Calculated properties

Compound & Space group & Functional & Result \\
\hline
SrNi2Rh3 & P6/mmm & r²SCAN & Bader partial charge averaged over Sr sites 1.37 e; Bader partial charge averaged over Ni sites -0.01 e; Bader partial charge averaged over Rh sites -0.45 e \\
orthorhombic Ag$_2$MnSbSe$_4$ & Pmn2$_1$, #31 & r²SCAN+rVV10 & D(E$_F$) with spin-orbit interaction 0.16 per eV per atom \\
α-rubidium azide & - & HSE06 & calculated direct gap E$_g$^dir 5.54 eV; calculated SOC-corrected band gap 5.54 eV \\
tetragonal Y$_5$Ir$_2$Sb & I4/mcm, #140 & r²SCAN & real dielectric function ε$_1$(633 nm) 3.8; imaginary part of the dielectric function at 633 nm 15 \\
NaCu2TaS4 & Ama2 & r²SCAN & Bader partial charge averaged over Na sites 0.91 e; Bader partial charge averaged over Cu sites 0.48 e; Bader partial charge averaged over Ta sites 1.94 e; Bader partial charge averaged over S sites -0.95 e \\
monoclinic MnIn$_2$Zr$_2$S$_6$ & C2/m, #12 & r²SCAN & cell volume per atom 24.1 Å³ per atom \\
monoclinic K$_2$SiO$_2$(NH$_2$)$_2$ & P2$_1$/c, #14 & r²SCAN shifted to the HSE06 gap & refractive index extrapolated to infinite wavelength 1.60; optical permittivity ε$_{opt}$ 2.56; RI at 589 nm 1.62; long-wavelength birefringence 0.004; refractive-index anisotropy at 589 nm 0.006; Abbe's number 59 \\
Pt2VGa & P4/mmm & r²SCAN & reflectivity (450 nm) 56 %; reflectivity (550 nm) 54 %; reflectivity (633 nm) 51 %; reflectivity (650 nm) 51 % \\
monoclinic Bi$_2$(SO$_4$)(TeO$_3$)$_2$ & C2/c, #15 & GW (G0W0 from r²SCAN) & calculated direct gap E$_g$^dir 5.64 eV; quasi-particle pole strength at the valence band top 0.77; quasi-particle pole strength at the conduction band bottom 0.82; calculated SOC-corrected band gap 5.17 eV; calculated SOC-corrected minimum direct gap 5.20 eV \\
Sc2At2Cl & C2/m & r²SCAN+rVV10 & Sc 3d electron count per atom (filled states) 1.8; centroid of the occupied Sc 3d PDOS (E$_{VBM}$ = 0) -1.72 eV; At 6p electron count per atom (filled states) 5.3; centroid of the occupied At 6p PDOS (E$_{VBM}$ = 0) -3.35 eV; Cl 3p electron count per atom (filled states) 5.4; centroid of the occupied Cl 3p PDOS (E$_{VBM}$ = 0) -5.93 eV \\
La3O3S & R-3 & r²SCAN & dE_g/dP 13.5 meV/GPa; calculated bandgap volume deformation potential α$_V$ -1.20 eV; calculated slope of the minimum direct gap vs. ln(V/V$_0$) -0.70 eV; bulk modulus 89.2 GPa \\
monoclinic Tl$_2$GdP$_2$S$_7$ & C2/m, #12 & r²SCAN+rVV10 & Weiss constant θ -0.51 K \\
monoclinic Y$_2$SnF$_8$ & C2/m, #12 & r²SCAN + SOC & energy separation of the spin-split valence bands 0.00 meV; valence-band linear Rashba/Dresselhaus spin-splitting coefficient 0.00 eV Å; CB spin splitting 0.00 meV; spin-splitting parameter α of the conduction band 0.00 eV Å \\
orthorhombic Sr$_5$Mg$_2$Sb$_5$F & Cmcm, #63 & r²SCAN+rVV10 & Bader partial charge averaged over Sr sites 1.44 e; Bader partial charge averaged over Mg sites 1.51 e; Bader partial charge averaged over Sb sites -1.86 e; Bader partial charge averaged over F sites -0.90 e \\
orthorhombic MoCr$_2$Ir$_5$ & Fmm2, #42 & r²SCAN & DOS at the Fermi level 0.54 per eV per atom \\
triclinic IrIn$_8$Bi$_2$ & P$\bar{1}$, #2 & r²SCAN & Ir 5d electron count per atom (filled states) 8.2; centroid of the occupied Ir 5d PDOS (E$_F$ = 0) -2.76 eV; In 5s electron count per atom (filled states) 1.2; centroid of the occupied In 5s PDOS (E$_F$ = 0) -5.29 eV; In 5p electron count per atom (filled states) 1.8; centroid of the occupied In 5p PDOS (E$_F$ = 0) -3.56 eV \\